DFT results

At the HSE level, Mg5ZnO6 [C2/m] shows a calculated band gap of 5.51 eV. According to DD-r2SCANH with spin-orbit coupling, K2ZnGeS4 [I-4] has a calculated band gap of 4.46 eV.